r2SCAN gives Au2O [Pn-3m] a magnetization M of 0.00 μB/atom.
r2SCAN gives CaLa3Zn4Te2 [R-3m] a magnetization M of 0.11 μB/atom.
r2SCAN+rVV10 gives LaYO2I2 [P4mm] a magnetization M of 0.00 μB/atom.
r2SCAN+rVV10 predicts that KInIBr3 [Pm] has a magnetization M of 0.00 μB/atom.
r2SCAN+rVV10 gives TaO2(OH)·H2O [Pc] a magnetization M of 0.00 μB/atom.
r2SCAN gives ordered SnSe0.5S1.5 [R-3m] a magnetization M of 0.00 μB/atom.
r2SCAN gives Nb2BeBP [P-6m2] a magnetization M of 0.00 μB/atom.
r2SCAN+rVV10 predicts that Na2TlTaSe4 [I-42m] has a magnetization M of 0.00 μB/atom.
r2SCAN+rVV10 gives KIBr2Cl2 [I-42m] a magnetization M of 0.00 μB/atom.
r2SCAN+rVV10 predicts that LiPtBi [F-43m] has a magnetization M of 0.00 μB/atom.
r2SCAN+rVV10 gives BaMg2PdH8 [P-3m1] a magnetization M of 0.00 μB/atom.
r2SCAN+rVV10 predicts that NaTlO [I4/m] has a magnetization M of 0.00 μB/atom.
r2SCAN+rVV10 predicts that LiAlSn2As4 [I-4] has a magnetization M of 0.00 μB/atom.
r2SCAN predicts that Yb3Ga8 [Immm] has a magnetization M of 0.00 μB/atom.
r2SCAN gives Na4Zn3Ni9O16 [P2/m] (remark: the magnetic order is undecided) a magnetization M of 0.19 μB/atom.
r2SCAN predicts that WTeO6 [R-3] has a magnetization M of 0.00 μB/atom.
r2SCAN predicts that K2Zn3O4 [C2/c] has a magnetization M of 0.00 μB/atom.
HSE06 predicts that Ba2Si [Fm-3m] has a magnetization M of 0.00 μB/atom.
r2SCAN+rVV10 gives KHgAs [P63/mmc] a magnetization M of 0.00 μB/atom.
r2SCAN predicts that CsNb9Se18 [C2/m] has a magnetization M of 0.00 μB/atom.
r2SCAN predicts that ordered Na0.5Li0.5Cd [P4/mmm] has a magnetization M of 0.00 μB/atom.
r2SCAN predicts that TiNb3 [Cmcm] has a magnetization M of 0.00 μB/atom.
r2SCAN+rVV10 predicts that Nb2S3Cl4 [P1] has a magnetization M of 0.00 μB/atom.
r2SCAN+rVV10 gives Rb3C6H2 [R-3m] a magnetization M of 0.00 μB/atom.
r2SCAN+U gives ScTiO3 [Pnma] a magnetization M of 0.20 μB/atom.
r2SCAN gives RaZn2P2 [P-3m1] a magnetization M of 0.00 μB/atom.
r2SCAN predicts that Mg2OsH6 [P-3m1] has a magnetization M of 0.00 μB/atom.
r2SCAN gives A15 Ta3Ge a magnetization M of 0.00 μB/atom.
PBEsol gives Zr2ZnGa3Al2 [I4mm] a magnetization M of 0.00 μB/atom.
HSE06+D3 gives SbAsO3 [Pc] a magnetization M of 0.00 μB/atom.
r2SCAN predicts that CeFeB4 [Cmmm] has a magnetization M of 0.00 μB/atom.
r2SCAN gives MoReBC [P3m1] a magnetization M of 0.00 μB/atom.